Computed values

| Crystal | Symmetry | Case | Functional | Remark | Result |
|---|---|---|---|---|---|
| InNbS4 | P-6m2, hexagonal | (0001)-plane biaxial strain: +2.4%, cell clamped out of plane | PBE+D3(BJ) | - | electronic density of states near the Fermi level (within about 0.2 eV) 1.159 states/eV per atom; strain energy 11.59 meV per atom; mean in-plane stress σ_∥ (positive = tensile) 3.430 GPa |
| Mo4IrPt2Ag | Pmm2, orthorhombic | - | LDA | - | electronic density of states near the Fermi level (within about 0.2 eV) 0.682 states/eV per atom |
| Pd6AlBBi | P-6, hexagonal | uniaxial strain ∥ [0001]: -1.2% | PBEsol | - | electronic density of states near the Fermi level (within about 0.2 eV) 0.311 states/eV per atom; strain energy 0.785 meV per atom; uniaxial tensile stress (negative in compression) -1.492 GPa |
| TaWS3Se | P3m1 | - | PBE+D3(BJ) | - | electronic density of states near the Fermi level (within about 0.2 eV) 0.425 states/eV per atom |
| NaCl-type LaP | - | -3% isotropic strain within the (001) plane | PBE | doubtful | electronic density of states near the Fermi level (within about 0.2 eV) 0.107 states/eV per atom |
| GaPb | C2/m, monoclinic | - | PBE+D3 | - | electronic density of states near the Fermi level (within about 0.2 eV) 0.413 states/eV per atom; average electron speed at the Fermi level 11.29 10⁵ m/s |
| Pb5C4Ge | R3m | at 1.5 GPa | PBEsol | - | electronic density of states near the Fermi level (within about 0.2 eV) 0.192 states/eV per atom |
| W3MoIr2Cu2 | Pm, monoclinic | (010)-plane biaxial strain: +3%, cell clamped out of plane | r2SCAN | - | electronic density of states near the Fermi level (within about 0.2 eV) 0.730 states/eV per atom; strain energy 48.64 meV per atom; mean in-plane stress σ_∥ (positive = tensile) 16.70 GPa |
| RuFe | R-3m | - | PBEsol | not the ground state | electronic density of states near the Fermi level (within about 0.2 eV) 1.234 states/eV per atom; average electron speed at the Fermi level 3.836 10⁵ m/s; spin polarization near E_F -1.10 %; maximum atom-resolved spin moment 2.087 μ_B |
| Hf3Nb4 | Fmm2, orthorhombic | -1.5% [010] uniaxial strain, lateral dimensions fixed | PBE | - | electronic density of states near the Fermi level (within about 0.2 eV) 1.554 states/eV per atom; strain energy 3.315 meV per atom; uniaxial tensile stress (negative in compression) -2.779 GPa |
| TiMoC | P3m1, trigonal | uniaxial strain ∥ [0001]: +1% | TPSS | - | electronic density of states near the Fermi level (within about 0.2 eV) 0.532 states/eV per atom; average electron speed at the Fermi level 1.981 10⁵ m/s |
| B4N3As | Pmm2, orthorhombic | cell parameters taken from B4N3P | LDA | - | electronic density of states near the Fermi level (within about 0.2 eV) 0.057 states/eV per atom |